Computed values

| Formula | Space group | System | Theory | Remark | Result |
|---|---|---|---|---|---|
| Y4AgCd | P4/mmm | - | PBEsol | - | density of states within about 0.2 eV of the Fermi level 1.668 states/eV per atom; shear modulus (Hill average) 21.94 GPa; Young's modulus (Hill average) 57.97 GPa; elastic constant C11 72.55 GPa; elastic constant C12 42.04 GPa; elastic constant C13 47.68 GPa |
| Ta2NbAsP2 | Cc, monoclinic | - | LDA | doubtful: it includes the strain energy of another functional's geometry | energy of mixing from Nb3AsP2 and Ta3AsP2 in the Fdd2 structure -0.284 meV/atom |
| yttrium zirconium antimonide (YZrSb2) | R-3m, rhombohedral | - | LDA (VWN) | - | calculated band gap 0.00 eV |
| NaLiSc2Te4 | I-4 | - | r2SCAN | doubtful | hole mass (harmonic mean over directions) 2.794 m_e |
| MgZn5S2Te4 | P3m1 | - | r2SCAN | - | volume 26.2 Å³/atom |
| sodium lithium indium telluride (NaLiIn2Te4) | I-4, tetragonal | - | PBEsol | without LO-TO splitting | highest zone-center phonon frequency 276 cm-1 |
| Cu-Ir compound CuIr3 | Cmmm, orthorhombic | -1.2% uniaxial strain parallel to [100] | PBEsol | - | lowest optical phonon at the zone centre (negative if imaginary) 70.75 cm⁻¹ |
| PtAg3 | Pm-3m | +2% biaxial strain in the (111) plane | LDA | - | volume 16.0 Å³/atom |
| Cu2Ga2Se3S | C2, monoclinic | P = 4 GPa | HSE06 | - | change in volume -5.037 % |
| CdGe2ZnO4 | Pm, monoclinic | - | r2SCAN | - | highest zone-centre vibration of the computed cell 663.6 cm⁻¹ |
| cadmium mercury sulfide (CdHgS2) | C2, monoclinic | +2.4% (010) biaxial strain, out-of-plane dimension fixed | PBEsol | - | calculated smallest direct gap 0.785 eV |
| Ge4C | R3m | +1% biaxial strain in the (0001) plane | PBEsol | - | lowest optical phonon at the zone centre (negative if imaginary) 48.96 cm⁻¹ |